DFT results

Ti adatom on fcc Rh(111), one per surface cell, 100 Å² surface supercell | r²SCAN | mean length of the Rh–Ti bonds joining the added atoms to the substrate 2.29 angstrom